Computed values

According to r²SCAN with a full core hole, an O atom (of a hydroxyl; neighbours Ga at 1.86 Å (which has 4 O), Ga at 1.90 Å (4 O); H at 1.033 Å; 1.03 Å from the defect) at interstitial H (charge +1; as a hydroxyl; nearest metals Ga at 2.3 Å, Ga at 2.3 Å, Zn at 2.5 Å, In at 2.9 Å and In at 3.0 Å) in low-density amorphous InGaZnO$_{4}$ (5.53 g/cm³) (broadening = 1 eV, energy calibrated to expt. ZnO peak) (remark: not checked against measurements; a learned potential made the glass; includes a lasting rearrangement of the glass) has a maximum cross section σ$_{max}$ of the sole O K-edge absorption peak of 1.40 Mb. At the r²SCAN with a full core hole level, an O atom (neighbours In at 2.12 Å (which has 6 O), In at 2.19 Å (6 O), In at 2.20 Å (6 O)) in a-InGaZnO (In:Ga:Zn = 10:1:1) (pristine, quenched model 1, 1 eV broadening, energies calibrated against the measured ZnO peak) (remark: not checked against measurements; a learned potential made the glass) shows an O K-edge absorption cross section at the 1st of 3 peaks of 0.98 Mb, an oxygen K-edge photoabsorption cross section at peak 2 of 3 of 0.69 Mb and a maximum cross-section of the 3rd of 3 peaks in the O K-edge absorption spectrum of 0.52 Mb.